First-principles data

Calculations on ordered Rb0.25Na0.75PaO3 in Im-3, no. 204 with r²SCAN shifted to the HSE06 gap yield a lowest photon energy with direct absorption coefficient α_dir ≥ 10 μm⁻¹ of 5.78 eV, an absorption coefficient at 589 nm from direct transitions of 0.00 per μm and a maximum theoretical PV efficiency for a 0.5-micrometer-thick absorber (direct absorption only) of 0.0 %. Calculations on NpKF6 in Fm-3m, no. 225 with r²SCAN shifted to the HSE06 gap yield a lowest photon energy with direct absorption coefficient α_dir ≥ 10 μm⁻¹ of 6.70 eV, an absorption coefficient at 589 nm from direct transitions of 0.00 per μm and a maximum theoretical PV efficiency for a 0.5-micrometer-thick absorber (direct absorption only) of 0.0 %.